the gas-phase protolysis TiCl3F + HF → TiCl2F2 + HCl; transition-state theory with Eckart tunneling on ωB97M-V//ωB97X-D3(BJ) (remark: this method missed its lab check on rates); log10 of the rate constant in cm³ molecule⁻¹ s⁻¹ (100 °C, high-pressure limit) -17.3; log10 of the rate constant in cm³ molecule⁻¹ s⁻¹ (200 °C, high-pressure limit) -16.4; log10 of the rate constant in cm³ molecule⁻¹ s⁻¹ (300 °C, high-pressure limit) -15.8; log10 of the rate constant in cm³ molecule⁻¹ s⁻¹ (400 °C, high-pressure limit) -15.3
aqueous cleavage of the Si-As bond of SiH2(OH)-AsH2 (a cluster model of arsenic-doped silicon) by HF2⁻ with NH4⁺, explicit solvation by 3 extra waters, 1 molar etchant in preassociated form, associative channel; LC-ωPBE-D3(BJ)/SMD//B3LYP-D4 (remark: this method missed its lab check); Gibbs energy barrier at 25 °C (largest rise from the reactants or any minimum reached first) 50.7 kJ/mol; log10 of the Eyring rate per bond in s⁻¹ (25 °C, 1 mol/L of preassociated etchant) 3.9